Computed values

r²SCAN+D3(BJ) run on NbBTe (space group R-3m) finished: lowest ω_opt(Γ) (< 0 if imaginary) = 80.03 cm^-1
DFT (r2SCAN) run on WMnFeAl (space group F-43m), +1% biaxial strain in the (001) plane finished: lowest ω_opt(Γ) (< 0 if imaginary) = 184.0 cm^-1